Calculated properties

We ran PBEsol ΔSCF on r2SCAN+rVV10 geometries on a C atom (in C7H11NZr; bonded to H, 2 C and Zr; one of 5 alike) of the adsorbed product of the step O-H* + O-Zr(C5H5)(NMe2)2* → (O)2Zr(C5H5)(NMe2)* + HNMe2 (earlier: ZrCp(NMe2)3 binds at O-H and loses NMe2 as HNMe2) on a-SiO2 (4.1 OH/nm²) (coverage 0.69 per nm²) (remark: not checked against measurements; one small patch, and a learned potential made the glass; the surface is metastable, as it has a lower form; the product may have lower forms) and found that its core-level C 1s binding-energy shift (relative to C bonded to H, 2 C and Zr in gaseous ZrCp(NMe2)3) is 0.79 eV.